First-principles data

compound, symmetry, case, method, remark, result
Sc₂CoRh₃Sn₂, "Fmmm, no. 69", "+3% strain along [100], no Poisson relaxation", HSE12s, -, computed bandgap energy 0.00 eV
Y₃Ir, "Cmcm, no. 63", lattice parameters set to Y₃Ni values, r2SCAN, -, nearest-neighbor distance averaged over all atoms 2.806 Å; mean distance between the iridium site and the 6 closest atoms 2.817 Å
CdHg₂Zn₂S₅, "C222₁, no. 20", lattice parameters set to MgHg₂Zn₂S₅ values, r2SCAN, -, nearest-neighbor distance averaged over all atoms 2.405 Å; mean distance between the cadmium site and the 4 closest atoms 2.523 Å
AuSb₄, "I4₁/a, no. 88", -, PBEsol, doubtful: it relaxed to a cell whose proportions differ from the given one's by over 8%, volume 26.0 Å³/atom
AgAuIn₄, "P6̄m2, no. 187", -, HSE06, doubtful, D(E) averaged from about 0.4 eV below to about 0.4 eV above E_F 0.274 states/eV per atom
C₁₂H₁₆CdN₂Te₈, "C2/m, no. 12", -, PBEsol+D3, doubtful: it includes the strain energy of another functional's geometry, E_form 0.22 eV per atom
Sn₅SiGe₆, "P3m1, no. 156", ε_biax = -3% in the (0001) plane, LDA, -, D(E) averaged from about 0.4 eV below to about 0.4 eV above E_F 0.095 states/eV per atom
Cd₃ZnTe₄, "C2/m, no. 12", -, r2SCAN, -, computed bandgap energy 0.00 eV